Crystal  Symmetry  Case  Theory  Remark  Result
NiTe2Zr6  P-62m  -  r2SCAN meta-GGA  -  density of states N(E) averaged over approximately EF ± 0.4 eV 0.631 states/eV per atom
Al6Co2IrNi3  I4/mmm  neutral Al-site vacancy (V_{Al}) (14-fold site), supercell of 24 atoms  LAK  -  density of states N(E) averaged over approximately EF ± 0.4 eV 0.316 states/eV per atom; spin polarisation near the Fermi level 2.24 %
HfO4V  Pc  -  AM05  -  density of states N(E) averaged over approximately EF ± 0.4 eV 0.379 states/eV per atom; spin polarisation near the Fermi level 96.00 %; maximum atom-resolved spin moment 0.756 Bohr magnetons
K2PtCl6-type Cl6Rb2W  -  neutral Rb-site vacancy (V_{Rb}), supercell of 36 atoms  DFT (PBEsol)  doubtful: the average over energy may be far from the value at the Fermi level itself, and can even change the other way  density of states N(E) averaged over approximately EF ± 0.4 eV 0.734 states/eV per atom
Ge  I4_1/amd  neutral O in an interstitial position (O_{i}), 32-atom supercell at +0.5% (001) epitaxial strain  GFN1-xTB (tight binding)  doubtful  density of states N(E) averaged over approximately EF ± 0.4 eV 0.054 states/eV per atom
Co2ZrSi2  I4/mmm  neutral Si vacancy, 25-atom cell  DFT (PBEsol)  -  density of states N(E) averaged over approximately EF ± 0.4 eV 0.710 states/eV per atom
GeSi5W3  Fmm2  Bi replacing Si (Bi_{Si}) (next to 3 Ge, 2 Si and 5 W), 1 of 15 replaced  LAK  -  density of states N(E) averaged over approximately EF ± 0.4 eV 0.141 states/eV per atom
1T'-MoTe2  -  Bi replacing Te (Bi_{Te}) (site 2 of 4), 6.25% Bi-doped  SCAN  -  density of states N(E) averaged over approximately EF ± 0.4 eV 0.316 states/eV per atom
Al5As3GaN3  P3m1  Se replacing As (Se_{As}) (next to 4 Al), 1 of 12 replaced  DFT (PBEsol)  -  density of states N(E) averaged over approximately EF ± 0.4 eV 0.107 states/eV per atom
LiMg7  P-6m2  under +0.5% of biaxial strain in the (0001) plane  DFT (PBEsol)  -  density of states N(E) averaged over approximately EF ± 0.4 eV 0.398 states/eV per atom
CuZnSe2  R3m  P substituting for Se (next to 3 Cu and 1 Zn), 25% P  r2SCAN meta-GGA  -  density of states N(E) averaged over approximately EF ± 0.4 eV 0.521 states/eV per atom
Cu3Ni3Sn2  P-6m2  Co replacing Cu (Co_{Cu}), 16.7% Co-doped  DFT (PBEsol)  -  density of states N(E) averaged over approximately EF ± 0.4 eV 0.602 states/eV per atom; spin polarisation near the Fermi level -4.66 %
CGe4Si7  Cm  Ga replacing Ge (Ga_{Ge}) (next to 2 Ge and 2 Si), 12.5% Ga-doped  DFT (PBEsol)  -  density of states N(E) averaged over approximately EF ± 0.4 eV 0.138 states/eV per atom
LiBSTe  Pmm2  neutral B-on-Li antisite, 32-atom cell  DFT (PBEsol)  -  density of states N(E) averaged over approximately EF ± 0.4 eV 0.218 states/eV per atom
cubic Laves phase Co2Ti  -  Zr replacing Ti (Zr_{Ti}), 12.5% Zr-doped  DFT (PBEsol)  -  density of states N(E) averaged over approximately EF ± 0.4 eV 1.372 states/eV per atom
B5GaN5P  P3m1  neutral B-site vacancy (V_{B}) (site 2 of 5), supercell of 48 atoms  GFN1-xTB (tight binding)  doubtful: it relaxed to a cell whose proportions differ from the given one's by over 8%  density of states N(E) averaged over approximately EF ± 0.4 eV 0.245 states/eV per atom
CHf2O  R-3m  S replacing C (S_{C}), 14.3% S-doped  optB86b-vdW  -  density of states N(E) averaged over approximately EF ± 0.4 eV 0.325 states/eV per atom
Be4CuZn  F-43m  -  PBE+D3  -  density of states N(E) averaged over approximately EF ± 0.4 eV 0.166 states/eV per atom
HfTiN2  P2/m  -  DFT-LDA  -  density of states N(E) averaged over approximately EF ± 0.4 eV 0.373 states/eV per atom
AsGa5Sb4  R3m  -  r2SCAN meta-GGA  doubtful  density of states N(E) averaged over approximately EF ± 0.4 eV 0.026 states/eV per atom
NbS4W  -  atomically thin sheet  r2SCAN meta-GGA  -  density of states N(E) averaged over approximately EF ± 0.4 eV 0.407 states/eV per atom
β-Ti3Au  Pm-3n  Ag substituting for Au, 1 in 8  r2SCAN meta-GGA  -  density of states N(E) averaged over approximately EF ± 0.4 eV 1.021 states/eV per atom
Ge2Si2TiZr  F222  -  r2SCAN+rVV10+SOC  -  density of states N(E) averaged over approximately EF ± 0.4 eV 0.331 states/eV per atom
SnTi3  Pm-3m  neutral Ti-site vacancy (V_{Ti}), supercell of 32 atoms  DFT (PBEsol)  -  density of states N(E) averaged over approximately EF ± 0.4 eV 1.456 states/eV per atom